Simulation summary

RuNi6Al (space group No. 123)
functional: revPBE
net magnetic moment: 0.48 μB per atom

Y9Sc2InN12 (space group No. 12), +3% uniaxial strain along [001]
functional: DFT-PBE
longest distance from In to its first shell of neighbours: 2.468 Å
mean transverse strain: -0.538 %

Sc2CO (space group R-3m), +1.6% biaxial strain in the (0001) plane, other dimensions held
functional: DFT-PBEsol
computed band gap: 0.00 eV

GeSi5 (space group I-4m2), -2.25% biaxial strain in the (001) plane
functional: SevenNet-0 (machine-learned potential)
energy relative to the unstrained cell: 9.597 meV/atom
mean in-plane stress, positive in tension: -3.246 GPa

BaPbGe2O6 (space group No. 123)
functional: DFT-PBE
remark: doubtful: it includes the strain energy of another functional's geometry
formation energy: -1.65 eV per atom

ZrSnSe4 (space group No. 65), at 1.5 GPa
functional: DFT-PBEsol
volume: 26.0 Å³ per atom

GaB2N2P (space group No. 156)
functional: PET-OMat-S (machine-learned potential)
remark: without LO-TO splitting
highest zone-center phonon frequency: 1079 cm⁻¹

TlNiTi3O8 (space group Cm)
functional: PBE+U
formation energy: -2.70 eV per atom

TiWN (space group No. 8)
functional: DFT-r2SCAN
lattice constant a: 5.121 Å
lattice constant b: 8.888 Å
lattice constant c: 4.778 Å
density: 11.26 g/cm³
mean distance to the nearest neighbour: 2.077 Å
β of the conventional cell: 90.24 °

Mg2AuAg (space group No. 225), +1.5% biaxial strain in the (111) plane
functional: revPBE
density of states within about 0.2 eV of the Fermi level: 0.281 states/eV per atom
mean Fermi velocity: 12.62 10⁵ m/s
mean in-plane stress, positive in tension: 2.349 GPa

Mg3Cu2O5 (space group Immm)
functional: DFT-HSE06
net magnetic moment: 0.20 μB per atom

ZrTaC2 (space group No. 227)
functional: DFT-PBE
volume: 12.1 Å³ per atom